First-principles data

tetragonal SrPt2GaAl (I-4m2) by r²SCAN → cell length a 4.230 Å, unit-cell parameter c 11.14 Å, density 9.572 g/cm^3, average nearest-neighbor distance 2.686 Å
CdY2Ag (P4/mmm), +1.2% biaxial strain in the (001) plane by HISS → calculated energy gap 0.00 eV
rhombohedral SrY2P (R-3m) by r²SCAN → mean atomic volume 34.1 Å3/atom
rhombohedral Ba2CdTeO6 (R-3) by PBEsol → mean atomic volume 14.5 Å3/atom
orthorhombic Cu2SnS3 (Imm2), under 12 GPa by BEEF-vdW → DOS within ~0.2 eV of EF 0.032 states/eV per atom
tetragonal CuZn2AlS4 (I-4) by PBEsol → mean atomic volume 18.6 Å3/atom
cubic Ru3Rh (Pm-3m) by HSEsol (remark: doubtful: it includes the strain energy of another functional's geometry) → enthalpy of mixing ΔH_mix with respect to pure Fm-3m rhodium and Fm-3m ruthenium -6.034 meV atom⁻¹
CaZn4 (I4/mmm) by WC → calculated energy gap 0.00 eV
RhPt5 (C2/m), +1.2% uniaxial strain along [100] by SevenNet-0 (machine-learned potential) (remark: without LO-TO splitting) → ω_max(Γ) 170 cm^-1
monoclinic RbK3Zn2As2H2 (Pm), -3.6% [001] uniaxial strain by GW (G₀W₀@PBEsol) → calculated smallest valence-to-conduction band gap at the same k-point 2.744 eV
trigonal Cu2TiP2 (P-3m1) by PBEsol → bulk modulus B0 146 GPa
trigonal MgZnO2 (P-3m1), -0.5% [0001] uniaxial strain by LDA → energy difference ΔE with respect to the unstrained lattice 0.212 meV atom⁻¹, σ_uniaxial (tensile > 0) -1.483 GPa